Random substitution of iridium by palladium in cubic Ir (Fm3̄m, #225) (2.9 defects per 100 lattice sites) was studied in DFT (PBEsol), where its typical nearest-neighbour Pd–Pd separation equals 4.50 angstrom, its typical nearest-neighbor distance from Pd to Ir equals 2.72 angstrom and its typical nearest-neighbour Ir–Ir separation equals 2.69 angstrom.